Crystal & Case & Functional & Remark & E$_{B}$(Hf 4f7/2) − E$_{B}$(substrate Hf 4f7/2) [eV] \\
\hline
($\bar{1}$11)-oriented monoclinic HfO$_{2}$ after surface hydroxylation (2.3 × 10¹⁴ terminal and 2.3 × 10¹⁴ bridging OH groups/cm²) & Hf atom (in C6H17HfN2; bonded to H and 2 N, and to 2 O of the surface) of the adsorbed product of the step O-Hf(NEtMe)3* → O-HfH(NEtMe)2* + MeN=CHMe (earlier: Hf(NEtMe)4 binds at O-H and loses NEtMe as HNEtMe), coverage = 0.76/nm2 & HSE06 ΔSCF on r2SCAN+rVV10 geometries & its lab check passed, but had no case like this; the product may have lower forms; less sure for a transition metal in a compound & -0.77 \\